Simulation summary

| Compound | Case | Theory | Remark | Average F–H ICOHP of added F bonded to 1 H [eV] | ICOBI-derived mean bond order of F–H bonds formed by added F having 1 H in the first coordination shell |
|---|---|---|---|---|---|
| (010) surface of α-MoO3 with 0.8 HF per nm² adsorbed on the clean surface | 1.29 nm² cell | r2SCAN+rVV10 | from a provisional projection; the slab may be too thin | -9.38 | 0.68 |